Computed values

crystal  symmetry  system  functional  remark  result
ZnSn₂O₃  Pmmn, no. 59  -  DFT (LDA)  -  formation energy -1.3 eV/atom
thortveitite-type indium disilicate  -  Ti_{Si}, 1 in every 6 substituted  hybrid DFT (HSE06)  -  calculated widest gap near the Fermi level 4.715 eV; calculated gap between filled and empty levels 4.715 eV
In4AsSb3  Pm  neutral Sb interstitial, 32-atom cell, from the pure elements  hybrid DFT (HSE06)  doubtful: it includes the strain energy of another functional's geometry  formation energy 2.3 eV
Al₄Ga₃P₆As  R3m, no. 160  Ge_{Ga} (next to 4 P), 1 in every 9 substituted  DFT (r2SCAN)  -  lattice constant a 3.896 Å; lattice constant c 66.47 Å; mean distance from the doped site to its 4 nearest neighbours 2.405 Å; change in volume per atom 0.200 %